Calculated properties

crystal & theory & valence band step from ZnS to MgCl$_2$ [eV] & conduction band step from ZnS to MgCl$_2$ [eV] \\
\hline
P-3m1 MgCl2(0001) on F-43m ZnS(110) & r²SCAN+rVV10 with HSE06 band edges & -2.19 & 1.41 \\